DFT results

chalcopyrite copper gallium disulfide by HSE06 (remark: the highest polar mode's) → ωTO(Γ) 364 cm-1